Computed values

r2SCAN+rVV10 gives the Ni6Cu5Al(001) surface (Immm, orthorhombic) (10.7 Å thin film) a DOS near EF (about ±0.2 eV) of 0.925 states/eV per atom. r2SCAN+rVV10 predicts that the Sc2Mn2CSi2(100) surface (I4/mmm, tetragonal) (9.4 Å thin film) has a DOS near EF (about ±0.2 eV) of 0.637 states/eV per atom, a spin polarisation in the vicinity of the Fermi level of -2.55 % and a maximum site-projected spin moment of 2.935 Bohr magnetons. r²SCAN predicts that the (110) surface of InGaBi2 (C2/m) (8.5 Å film) (remark: doubtful) has a DOS near EF (about ±0.2 eV) of 0.463 states/eV per atom. PBEsol predicts that Zr2NbCN2 (I4/mmm, tetragonal) has a DOS near EF (about ±0.2 eV) of 0.295 states/eV per atom, a G_VRH of 176.6 GPa, a VRH Young's modulus of 437.3 GPa, a C11 of 529.7 GPa, a C12 of 232.4 GPa and a C13 of 107.8 GPa. r²SCAN predicts that the LuZn2(110) surface (Imma, orthorhombic) (3.7 Å thin film) (remark: doubtful) has a DOS near EF (about ±0.2 eV) of 0.889 states/eV per atom. WC predicts that the Sc2RhZn(110) surface (Fm-3m, cubic) (11.5 Å thin film) (remark: doubtful) has a DOS near EF (about ±0.2 eV) of 0.722 states/eV per atom. HISS predicts that TbGa2 (P6/mmm, hexagonal) has a DOS near EF (about ±0.2 eV) of 0.346 states/eV per atom, a spin polarisation in the vicinity of the Fermi level of -14.87 % and a maximum site-projected spin moment of 6.120 Bohr magnetons. r2SCAN+D3(BJ) gives the V5Al4(110) surface (I4/mmm, tetragonal) (18.4 Å thin film) a DOS near EF (about ±0.2 eV) of 0.617 states/eV per atom. HSE06 gives the Zr3Fe(110) surface (P4/mmm, tetragonal) (6.8 Å thin film) a DOS near EF (about ±0.2 eV) of 0.653 states/eV per atom and a spin polarisation in the vicinity of the Fermi level of -19.76 %. optB88-vdW gives the (010) surface of Mg2ZrIr3 (Cmmm) (20.1 Å film) a DOS near EF (about ±0.2 eV) of 0.426 states/eV per atom. PBEsol+SOC predicts that the NdCoAsO(101) surface (P4/nmm, tetragonal) (3.5 Å thin film) has a DOS near EF (about ±0.2 eV) of 1.316 states/eV per atom, a maximum site-projected spin moment of 2.927 Bohr magnetons and a magnitude of the largest atomic orbital magnetic moment of 1.797 Bohr magnetons. vdW-DF3-opt2 predicts that RhNi4Al5 (P4/mmm, tetragonal) has a DOS near EF (about ±0.2 eV) of 0.379 states/eV per atom. LDA predicts that LaRhSi2 (P21/m, monoclinic) has a DOS near EF (about ±0.2 eV) of 0.654 states/eV per atom. r²SCAN predicts that the AgCuNiSn(10-10) surface (R-3m, rhombohedral) (3.8 Å thin film) has a DOS near EF (about ±0.2 eV) of 0.498 states/eV per atom. HSE06 gives the Y3RuAl3Sn2(10-10) surface (P-62m, hexagonal) (6.2 Å thin film) a DOS near EF (about ±0.2 eV) of 0.587 states/eV per atom. MS0 gives the Au8Ag(110) surface (I4/mmm, tetragonal) (12.2 Å thin film) a DOS near EF (about ±0.2 eV) of 0.324 states/eV per atom.